Computed values

| formula | space group | case | method | remark | result |
|---|---|---|---|---|---|
| α-cristobalite SiO2(101) with 4.9 single silanols per nm² | - | band of the Si-O stretch of O bonded to Hf and Si (mixed with the Hf-O stretch of O bonded to Hf and Si; one mode per cell) at the reacting site before the step O-HfCl3* + H2 → O-HfHCl2* + HCl (earlier: HfCl4 binds at O-H and loses Cl as HCl), 1.6 nm² cell | r2SCAN+rVV10 | such values missed their lab check in r2SCAN+rVV10 | harmonic wavenumber 1029 cm-1; harmonic wavenumber with D in place of H 1031 cm-1 |
| o-hafnium oxide | #29 | F substituting for O next to N substituting for O, charge -1, spin 1/2, on the O site with 3 Hf at a mean 2.10 Å and the O site with 4 Hf at a mean 2.18 Å, about C1 symmetry | PBEsol on HSE06 geometries | this charge is never the stable one; the electron may be partly the host's own | net spin on all the F atoms 0.01 electrons; net spin on all the Hf atoms 0.64 electrons; net spin on all the N atoms 0.00 electrons; net spin on all the O atoms 0.35 electrons |